[SevenNet-l3i5 (machine-learned potential)] hcp Fe, point defect Ag_Fe, 1/36 substitution: substitution energy E_sub = 1.66 eV
[r2SCAN] Al₂Au₈Mg in P1̄, point defect Ga_Al, 1/6 substitution: substitution energy E_sub = 0.66 eV